r2SCAN predicts that AgCd₂InO₄ in I-42m, #121 (in the AgZn₂InO₄ lattice) has a ⟨dNN⟩ of 2.029 Å and an average distance from the Cd site to its 4 nearest neighbors of 2.077 Å. WC predicts that CaRuZn2 in P4/mmm has an average DOS within approximately ±0.2 eV of the Fermi level of 0.504 states/eV per atom and a ⟨vF⟩ of 2.978 10⁵ m/s. r2SCAN gives CsGaSe₂-mC16 in C2/c, #15 (in the CsAlSe₂ lattice) a calculated Eg^dir of 3.083 eV. SevenNet-l3i5 (machine-learned potential) predicts that RbMgZnBO₃Br₂ in R3, #146 (in the KMgZnBO₃Br₂ lattice) (remark: without LO-TO splitting) has a highest Γ-point phonon frequency of 1215 1/cm. PBEsol predicts that Al₂Ga₂P₃As in P3m1, #156 has a softest optical mode frequency at q = 0 (negative if unstable) of 60.05 1/cm. r2SCAN gives MnRh₂Ga in Fm-3m, #225 (+0.75% [001] uniaxial strain) a net spin moment of 1.09 μB per atom. r2SCAN+D3(BJ) predicts that WSeTe in Pm, #6 has a cell volume per atom of 23.5 Å³/atom. HSE06 gives L12 Pt₃In in Pm-3m, #221 (+1.5% [111] uniaxial strain) a calculated band gap of 0.00 eV. As measured, unstrained Pt3In (Cu3Au type, Pm-3m) has a band gap of 0 eV (a metal, no gap).